Computed values

Compound; System; Functional; Remark; Result
gas-phase unimolecular decomposition of the Co(CO)2(NO)(OH2) cation to the Co(CO)2(NO) cation and neutral H2O; -; ωB97M-V//ωB97X-D3(BJ); "not checked against measurements; spin-contaminated"; dissociation energy at 0 K 1.10 eV
the gas-phase reaction Ir(iPr-amd)(C2H4)2 + NH3 → Ir(NH2)(C2H4)2 + HiPr-amd; iPr-amd: N,N'-diisopropylacetamidinato; ωB97M-V//PBE0-D3(BJ); "not checked against measurements; the saddle lies below the separated products; the barrier from the reactants' complex may be much higher"; "activation enthalpy at 298 K (one step, from separated reactants) 6.8 kJ/mol; Gibbs energy of activation at 298 K and 1 bar (one step, from separated reactants) 57 kJ/mol; Gibbs energy of activation at 500 K and 1 bar (one step, from separated reactants) 91 kJ/mol; Gibbs energy of activation at 700 K and 1 bar (one step, from separated reactants) 124 kJ/mol"
Ir(111)-(2×2) with 0.25 ML of O in fcc sites; "surface Ir atom (bonded to 9 Ir, and to N of the adsorbate; 1.1 Å below the adsorbate-free surface's top heavy atom) beside intact adsorbed HNMe2, coverage 0.98 per nm²"; PBEsol ΔSCF on r²SCAN+rVV10 geometries; its lab check passed, but had no case like this; "core-level Ir 4f7/2 binding energy (from the Fermi level, calibrated to one measured line) 60.49 eV; core-level Ir 4f7/2 binding-energy shift (relative to the substrate's own line) -0.32 eV"
elementary step CHCHCHC* → C2H2* + CHC* on RhAl(110) with mixed Al/Rh termination; -; r²SCAN+rVV10//rev-vdW-DF2; "the same calculation in rev-vdW-DF2 missed its lab check; a much lower path may exist"; activation barrier from the adsorbed reactant 1.34 eV
gaseous AgS; name: silver monosulfide; ωB97X-D3(BJ); -; "zero-point energy 0.021 eV; harmonic wavenumber 340 cm-1"
the aqueous cleavage of the Si-N bond of Si(NH2)2(OH)-NHSiH3 (a cluster model of silicon nitride) by HCl; 3 further explicit waters, etchant at 1 mol/L, its parts already together, an alternative to the lowest path found, associative path; PBE0-D3(BJ)/SMD//B3LYP-D4; "this method missed its lab check; ωB97M-V's Si-N barriers are far below those from measured etch rates"; Gibbs energy barrier at 25 °C (largest rise from the reactants or any minimum reached first) 103.5 kJ/mol
amorphous oxide with a metal composition of In:Ga:Zn = 3:2:1; "In atom (with a share of the trapped electrons; neighbours O at 2.13, 2.23, 2.26 and 2.34 Å; nearest metal In at 2.85 Å; 2.78 Å from the defect) at interstitial H (charge -1; as a hydroxyl; nearest metals Zn at 2.6 Å, Ga at 2.6 Å, In at 2.8 Å, Ga at 2.9 Å and Zn at 3.3 Å)"; LAK ΔSCF on r²SCAN geometries; "not checked against measurements; a learned potential made the glass; metals trap two of the electrons, and in HSE06 such forms are almost never as stable as charge +1; includes a lasting rearrangement of the glass; without the cell's charged background, about 0.2 eV higher per unit of positive charge"; core-level In 3d binding-energy shift (relative to its element's mean in the defect-free film) -0.40 eV
β-phase Si3N4(0001) with surface group densities of 6.0 nm⁻² (NH2) and 6.0 nm⁻² (NH); "reaction N-WCl4* + NH3 → N-WCl3(NH2)* + HCl (co-reactant's ligand exchange; following N-H* + WCl5 → N-WCl4* + HCl; the grafted W is bonded to one N of the surface; one surface proton has also moved), 1.50 nm² cell"; transition-state theory on rev-vdW-DF2//r²SCAN+rVV10; "r2SCAN+rVV10 missed its lab check on barriers; the products lie above the transition state"; "log10 of the rate of crossing the barrier in s⁻¹ (from the gas at 1 Torr, per free site, 100 °C) -2.3; log10 of the rate of crossing the barrier in s⁻¹ (from the gas at 1 Torr, per free site, 200 °C) -1.5; log10 of the rate of crossing the barrier in s⁻¹ (from the gas at 1 Torr, per free site, 300 °C) -0.9; log10 of the rate of crossing the barrier in s⁻¹ (from the gas at 1 Torr, per free site, 400 °C) -0.5; log10 of the rate constant of crossing the barrier in s⁻¹ (from the adsorbed state, 100 °C) -2.3; log10 of the rate constant of crossing the barrier in s⁻¹ (from the adsorbed state, 200 °C) 0.8"